We ran collision theory for hard spheres 5 Å across on the gas-phase oxidative addition IrH(PF3)3 + SiH4 → IrH2(SiH3)(PF3)3 (remark: not checked against measurements; no saddle was found, and the real rate may be far lower; may be far slower at low pressure) and found that its log10 of an upper bound on the rate constant in cm³ molecule⁻¹ s⁻¹ (100 °C, high-pressure limit) is -9.4, its log10 of an upper bound on the rate constant in cm³ molecule⁻¹ s⁻¹ (200 °C, high-pressure limit) is -9.3, its log10 of an upper bound on the rate constant in cm³ molecule⁻¹ s⁻¹ (300 °C, high-pressure limit) is -9.3 and its log10 of an upper bound on the rate constant in cm³ molecule⁻¹ s⁻¹ (400 °C, high-pressure limit) is -9.3.